Computed values

formula	space group	case	theory	strain energy Es [meV per atom]	half-trace of the in-plane stress tensor (compression negative) [GPa]
niobia	Pmm2	+0.8% biaxial strain in the (010) plane	PET-OMat-S (machine-learned potential)	2.332	3.412